## boron trioxide (B2O3) (C2/m)
r2SCAN+rVV10 results
B 2p electron count per atom (filled states): 1.1
boron 2p band centre (filled states only, valence band top at zero): -6.24 eV
O 2p electron count per atom (filled states): 4.9
oxygen 2p band centre (filled states only, valence band top at zero): -4.41 eV

## CeIrH6 (R-3m)
r2SCAN results
average Bader charge of Ce: 2.00 e
average Bader charge of Ir: 0.01 e
average Bader charge of H: -0.33 e